Simulation summary

According to rev-vdW-DF2, monoclinic PdPt2NiS8 (No. 12) has a density of states within about 0.4 eV of the Fermi level of 0.198 states/eV per atom and an energy of mixing from Pt3NiS8 and Pd3NiS8 in the R-3m structure of -0.271 meV/atom. According to DFT (r2SCAN), Si-site Ru (Ru_Si) in ilmenite-type zinc metasilicate (No. 148) (on 1 of 8 sublattice sites) has a lattice constant a of 4.807 Å, a lattice constant c of 13.77 Å, a mean distance from the doped site to its 6 nearest neighbours of 1.977 Å and a change in volume per atom of 2.495 %. According to v2-sregTM, the (10-10) surface of TiCu3 (P63/mmc) (9.2 Å film) has a work function of 4.12 eV. At the DFT (r2SCAN) level, Hg-site Bi (Bi_Hg) (site 1 of 2) in monoclinic Cd2HgTe3 (No. 8) (on 1 of 6 sublattice sites) shows a lattice constant a of 17.29 Å, a lattice constant b of 4.688 Å, a lattice constant c of 11.10 Å, a mean distance from the doped site to its 4 nearest neighbours of 3.055 Å and a change in volume per atom of 2.166 %. According to TM, a sheet of InAlCl6 has an ionization energy of 8.05 eV. At the SevenNet-l3i5 (machine-learned potential) level, tetragonal Ca2Ta3NbRu6 (No. 107) shows an energy of formation of -0.29 eV/atom. At the vdW-DF-C09 level, a (101)-oriented film of Mn3N2 (manganese(II) nitride) (roughly 11 Å in thickness, outermost Mn sites occupied by Fe) shows a theoretical band gap of 0.00 eV. At the DFT (r2SCAN) level, Fr5Br4I (Immm) shows an energy of formation of -1.99 eV/atom. According to HISS, a sheet of CrAlSe3 (P21/m) (2 layers) has a net moment of 0.60 μB/atom. According to hybrid DFT (HSE06), a neutral Cu-on-Zn antisite (Cu_Zn) in tetragonal Ti6CuZn (No. 123) (32-atom simulation cell, with respect to the elemental phases) (remark: doubtful: it includes the strain energy of another functional's geometry) has a defect formation energy of 0.60 eV. According to WC, neutral interstitial C (C_i) in hexagonal Ni3Zn4 (No. 176) (Ni-rich environment, 28 atoms per supercell) (remark: doubtful: it includes the strain energy of another functional's geometry) has a defect formation energy of 2.03 eV. According to r²SCAN+rVV10, a (010) slab of orthorhombic Ni2Si (dinickel silicide) (No. 59) (thickness t = 3.8 Å) has a work function of 5.04 eV. In experiments on Ni2Si (Pnma), the work function is 4.79 eV (polycrystal). At the SevenNet-0+D3(BJ) (machine-learned potential) level, Se substituting for Sb in Ga2Al2P3Sb (Pm) (1 in 4) shows a substitution energy of -1.22 eV. According to DFT (PBEsol), Sn substituting for As in Nb2BAs (P63/mmc) (1 in 8) has a density of states within about 0.4 eV of the Fermi level of 0.326 states/eV per atom. At the WC level, the (110) surface of Mg4ZrZn5 (P4/mmm) (4.5 Å film) shows a work function of 3.66 eV. According to DFT (PBEsol), O-site H (H_O) (4-fold site) in orthorhombic lanthanum yttrium oxide (on 1 of 24 sublattice sites) has a substitution energy of 5.85 eV. According to DFT (r2SCAN), a (100) slab of tetragonal Ge2C (No. 119) (thickness t = 3.5 Å) has a density of states within about 0.2 eV of the Fermi level of 0.315 states/eV per atom. At the hybrid DFT (HSE06) level, a (100) slab of tetragonal Fe4CoPt3 (No. 139) (thickness t = 5.6 Å) (remark: doubtful: the cells may be in different spin or electronic states, so their differences needn't come from the stated change) shows a work function of 4.67 eV. According to r²SCAN+SOC, body-centered cubic tantalum has a density of states within about 0.4 eV of the Fermi level of 1.297 states/eV per atom. According to DD-RSH-CAM, Te substituting for S in Ag2ZnSnS4 (I-42m) (1 in 16) has a theoretical widest gap near the Fermi level of 1.224 eV and a theoretical gap between filled and empty levels of 1.224 eV. According to DFT (PBEsol), a (001)-oriented film of CaGaAl2 (~11 Å thick, indexed on the ordered crystal's axes, outermost Al replaced by Sn) has a work function of 4.13 eV. At the revTPSS level, monoclinic CaMg8Al4 (No. 12) shows a density of states within about 0.4 eV of the Fermi level of 0.401 states/eV per atom. According to vdW-DF3-opt1, Sc-site Hf (Hf_Sc) (5-fold site) in rhombohedral Sc2Zn2O5 (No. 160) (on 1 of 8 sublattice sites) has a substitution energy of 1.35 eV. According to hybrid DFT (HSE06), trigonal PtNi3Si5 (No. 156) has a density of states within about 0.4 eV of the Fermi level of 0.236 states/eV per atom.